{"formula": "titanium nitride fluoride", "sg": "P4/nmm", "xc": "r²SCAN+rVV10", "bulk modulus B0 [GPa]": 77}
{"formula": "ordered W0.5Mo0.5OS", "sg": "Pmc21", "xc": "r²SCAN+rVV10", "ρ [g/cm^3]": 7.26, "energy relative to competing phases [meV per atom]": 144, "crystal binding energy relative to isolated atoms [eV atom⁻¹]": 5.78}
{"formula": "C12MgSi12", "sg": "P3m1", "case": "(11-20) surface plane", "xc": "r2SCAN", "valence band maximum below the vacuum level [eV]": 5.15}
{"formula": "BeLa2O4", "sg": "P21/c", "xc": "HSEsol", "net magnetic moment μ [μB/atom]": 0.00}
{"formula": "Ag4Ni2TeO7", "sg": "C2", "xc": "r²SCAN+U", "net magnetic moment μ [μB/atom]": 0.00}
{"formula": "brannerite-type zinc metavanadate", "sg": "C2/m", "case": "gap: HSE06, wavelength: 193, period: 100, width: 30, height: 150", "xc": "Meep, on r²SCAN with the gap of HSE06", "polarization extinction ratio (PER) of the wire grid at 193 nm [dB]": 34.0, "wire-grid polarizer transmittance at 193 nm [%]": 29}
{"formula": "cesium tin(IV) iodide double perovskite", "case": "gap: G0W0, wavelength: 193, period: 100, width: 30, height: 150", "xc": "Meep, on r²SCAN with the gap of G0W0@r²SCAN", "polarization extinction ratio (PER) of the wire grid at 193 nm [dB]": 18.2, "wire-grid polarizer transmittance at 193 nm [%]": 39}
{"formula": "AlHo2", "sg": "Pnma", "xc": "r2SCAN", "atomic volume [Å^3/atom]": 25.7}
{"formula": "Cu2GdMnNi2", "sg": "Cmmm", "case": "(201) surface plane", "xc": "r2SCAN", "surface formation energy [J/m2]": 1.69}
{"formula": "CdRh2S4", "sg": "Fd-3m", "case": "temperature: 300, grain: 50", "xc": "HSE06", "c-axis κl at T = 300 K obtained by solving the BTE at the HSE06 level [W m-1 K-1]": 21.20, "bulk-normalised phonon thermal conductivity κph/κph,bulk at grain size d = 50 nm and T = 300 K (HSE06) [%]": 31}
{"formula": "B2Mo4SiTc", "sg": "Amm2", "xc": "linear response in r²SCAN", "electron-phonon mass enhancement parameter λ": 0.78}
{"formula": "As4Ta5", "sg": "I4/m", "case": "(120) surface plane", "xc": "r²SCAN+rVV10", "electron work function [eV]": 3.95}
{"formula": "BaFeLaO4", "sg": "I4mm", "xc": "HSE06 with independent particles", "Vd (HSE06 bands)": 24.6, "electronic dielectric constant ε∞ (HSE06, IPA)": 4.35, "HSE06 absorption coefficient at 193 nm [per μm]": 43.45}
{"formula": "HfTiC2", "sg": "R-3m", "xc": "r2SCAN", "√⟨v_F²⟩ [10⁵ m/s]": 7.12, "a-axis plasma frequency [eV]": 3.74, "b-axis plasma frequency [eV]": 3.74, "plasma energy along the c direction [eV]": 3.89}
{"formula": "AlKO16Ti7", "sg": "Pm", "xc": "B3LYP, of the electrons alone, at long wavelengths", "optical birefringence": 0.615, "refractive index": 1.836}
{"formula": "ordered CsIn0.5Al0.5O2", "sg": "I-4", "xc": "HSE06", "heat of formation [eV atom⁻¹]": -2.01}